Computed values

A freestanding sheet of WS₂ was studied in PBE, where its average in-plane Young's modulus Y_2D equals 139.0 N/m.